First-principles data

[ωB97X-D3(BJ)] post-reaction complex of the gas-phase protolysis Rh(CH2CHCH2)(CO)2 + HBr → RhBr(CO)2 + CH3CHCH2, singlet spin state: H-C internuclear distance for the bond formed in going from reactants to products = 1.10 Å, Mayer bond order for the hydrogen–carbon bond established in the course of the reaction = 0.96
[r2SCAN] c-indium(III) oxide, vacancy–Ti defect pair (Va(In)–Ti(In)), 6-fold O-coordinated In site (mean distance 2.18 Å) and 6-fold O-coordinated In site (mean distance 2.19 Å), total magnetic moment 2 μB for q = +2 and 1 μB for q = +1 (remark: the same atoms are lower as another defect; one charge would lose its carrier to a band; from an extrapolated curve; such values missed their lab check): reorganisation energy λ for q = +2, starting at the q = +1 equilibrium geometry = 0.47 eV, Huang–Rhys factor in charge state +2, starting from the geometry of charge state +1 = 14